## tetragonal Ru₂Al₃ in I4/mmm, palladium impurity atoms dissolved, rich limits set by the pure elements or spontaneous vacancies, ignoring other compounds
optB86b-vdW on r2SCAN geometries results
remark: the same calculation in r2SCAN missed its lab check; this route is in doubt
activation energy for Ru-vacancy-mediated diffusion at equilibrium under Ru-rich conditions, referenced to the most stable site: 5.40 eV
equilibrium activation energy for diffusion by the Al vacancy mechanism, relative to its most stable site (Ru-rich limit): 3.43 eV
equilibrium activation energy for diffusion by the Ru vacancy mechanism, relative to its most stable site (Al-rich limit): 3.73 eV
activation energy for Al-vacancy-mediated diffusion at equilibrium under Al-rich conditions, referenced to the most stable site: 7.34 eV